{"formula": "tetragonal lanthanum cobalt nickel phosphide LaCoNiP2", "sg": "No. 119", "case": "+2% biaxial strain in the (001) plane", "xc": "DFT (r2SCAN)", "lowest optical phonon at the zone centre (negative if imaginary) [cm⁻¹]": 114.8}